First-principles data

Compound, System, Theory, Remark, Result
non-crystalline InGaZnO4, "Ga atom (neighbours O at 1.85, 1.93, 1.93, 1.96 and 2.09 Å; nearest metal Zn at 3.04 Å; 2.68 Å from the defect) at interstitial H (charge +1; as a hydroxyl; nearest metals In at 2.5 Å, Ga at 2.6 Å, Ga at 2.7 Å, Zn at 2.7 Å and In at 3.0 Å)", r2SCAN ΔSCF, "not checked against measurements; a learned potential made the glass; without the cell's charged background, about 0.2 eV higher per unit of positive charge", Ga 2p binding energy relative to the average for gallium in the defect-free film -0.13 eV
bare (111) face of copper, "bis(ethylcyclopentadienyl)ruthenium adsorbed on a full inhibitor layer of methanethiol (bound by MeSH → CH3S* + ½ H2; 6.1 per nm²), less one molecule per cell,, lateral cell area 1.48 nm², under 10 Pa of gas", transition-state theory on rev-vdW-DF2//r2SCAN+rVV10, "not checked against measurements; the inhibitors move aside, over an unknown barrier; with estimated vibrations", "log10 θ_eq of the intact molecule at 250 °C, neglecting reactions -8.2"
InGaZnO4 (R3m) with Hf on 25% of the In sites (3.1×10²¹ cm⁻³), "crystal with Ga and Zn in separate layers, periodic array of neutral dopants, at the undoped r2SCAN lattice, no spin-orbit coupling", TASK on r2SCAN geometries, not checked against measurements, rigid-band E_F − E_CBM of the pure host at equal electron concentration 1.899 eV; g(E_F) of the undoped host in the rigid-band model at equal electron concentration 3.3e+21 per eV per cm³
"single Ga adatom on a defect-free, free-standing h-BN monolayer", "relaxed adsorbed position, 72 atoms per periodic cell of the sheet", r2SCAN+rVV10, -, ε_HOMO relative to E_vac on the atom's side -3.06 eV; LUMO energy referenced to vacuum at the atom-bearing face -2.39 eV